Calculated properties

* gas-phase reaction Y(NiPr2)3 → Y(NiPr2)2 + NiPr2: PBE0-D3(BJ) R(Y-N_LG) in the reactant, LG = leaving group 2.190 Å, Wiberg-Mayer bond order to the leaving group (total) 0.79, relaxed force constant of the bond that breaks 192 N/m, Bader fragment charge of the leaving ligand before dissociation -0.71 e, electronic dissociation energy to frozen fragments 384 kJ mol⁻¹